Simulation summary

a cluster of 2 Zn atoms on the bare ZrN(100) surface (non-reacted adsorption configuration) was studied in r2SCAN+rVV10 (remark: this method missed its lab check; the program warned about an electronic state; the heaped form may be barely stable, or a saddle), where its ΔE(upright or heaped − flat-lying) equals 1.37 eV.